Computed values

According to r2SCAN+rVV10, dimorphite (tetraarsenic trisulfide) has a calculated density of 3.55 g/cm^3, a formation energy with respect to competing phases of 16 meV per atom and an atomisation energy per atom of 3.19 eV/atom. Measurements on it find a density of 3.58 g/cm³ (dimorphite, measured density).
At the r2SCAN meta-GGA level, Cu2HgO4 in P-1 shows a calculated density of 7.07 g/cm^3 and an atomisation energy per atom of 3.29 eV/atom.